Calculated properties

We ran optB88-vdW on WAg8 [#139] and found that its density of states within about 0.2 eV of the Fermi level is 0.513 states/eV per atom. We ran DFT (PBEsol) on Si3C [#166] and found that its density of states within about 0.2 eV of the Fermi level is 0.208 states/eV per atom.